one excess Be atom in methyl-terminated silicate glass (SiCOH) having 2 methyl groups per 3 Si atoms, q = +2, EF = Eg/2 above the VBM, average of the lowest-energy sites of all cells by r2SCAN+rVV10 on r2SCAN geometries (remark: not checked against measurements; the glass is a bond-switching model) → solution energy (against bulk Be) 1.51 eV, solution energy (against a free Be atom) -2.37 eV
niobium disilicide (P6222), Hf replacing Si (Hf_{Si}), rich limits from the elemental reference phases or the onset of spontaneous vacancy formation, neglecting secondary compound phases by PBEsol on r2SCAN geometries (remark: not checked against measurements) → solution energy (Nb-rich, Hf from bulk Hf) 0.88 eV, solution energy (Si-rich, Hf from bulk Hf) 1.87 eV
hafnium monocarbide (Fm-3m), Ge replacing C (Ge_{C}), rich limits from the elemental reference phases or the onset of spontaneous vacancy formation, neglecting secondary compound phases by PBEsol on r2SCAN geometries (remark: not checked against measurements) → solution energy (Hf-rich, Ge from bulk Ge) 1.97 eV, solution energy (C-rich, Ge from bulk Ge) 3.19 eV
RuSi (Pm-3m), Ga on Si's site, rich limits set by the pure elements or spontaneous vacancies, ignoring other compounds by PBEsol on r2SCAN geometries (remark: not checked against measurements; may not be converged with the cell's size) → solution energy (Ru-rich, Ga from bulk Ga) -0.56 eV, solution energy (Si-rich, Ga from bulk Ga) 0.36 eV
titanium disilicide (Cmcm), vanadium replacing Ti by PBEsol on r2SCAN geometries (remark: not checked against measurements) → solution energy (against bulk V and bulk Ti) 0.90 eV
ruthenium aluminide (Pm-3m), Sb replacing Ru (Sb_{Ru}), rich limits from the elemental reference phases or the onset of spontaneous vacancy formation, neglecting secondary compound phases by RPBE on r2SCAN geometries (remark: not checked against measurements; may not be converged with the cell's size) → solution energy (Ru-rich, Sb from bulk Sb) 1.62 eV, solution energy (Al-rich, Sb from bulk Sb) 0.35 eV
single Ti interstitial in amorphous SiOₓ, x = 1.5, for q = 0, averaged over cells with only the lowest-energy site of each counted by r2SCAN+rVV10 on r2SCAN geometries (remark: not checked against measurements; the glass is a bond-switching model; the glass settled further in some cells) → solution energy (against bulk Ti) 1.60 eV, solution energy (against a free Ti atom) -3.28 eV
titanium mononitride (Fm-3m), Sb replacing N (Sb_{N}) by RPBE on r2SCAN geometries (remark: not checked against measurements) → solution energy (against bulk Sb and N2) 9.99 eV
amorphous Pd80Si20 with one added Pt atom, atom relaxed after insertion at the largest voids, unweighted mean over sites by PBEsol on r2SCAN geometries (remark: not checked against measurements; a learned potential made the glass) → solution energy (against bulk Pt) 0.45 eV
Ru2Al3 (I4/mmm), Ti replacing Ru (Ti_{Ru}), rich limits from the elemental reference phases or the onset of spontaneous vacancy formation, neglecting secondary compound phases by RPBE on r2SCAN geometries (remark: not checked against measurements) → solution energy (Ru-rich, Ti from bulk Ti) 0.94 eV, solution energy (Al-rich, Ti from bulk Ti) -0.75 eV
tantalum mononitride (P-62m), carbon trapped by the nitrogen vacancy, C neighboring 5 Ta, incl. N vacancy formation, μ_C from CH4 with H2 as product, μ_N from pure N by RPBE on rescaled r2SCAN geometries (remark: not checked against measurements) → solution energy (without zero-point energy) 2.13 eV, solution energy (with zero-point energy from r2SCAN) 1.61 eV
hafnium (P63/mmc), Si in an interstitial position (Si_{i}) by optB86b-vdW on r2SCAN geometries (remark: not checked against measurements) → solution energy (against bulk Si) 0.95 eV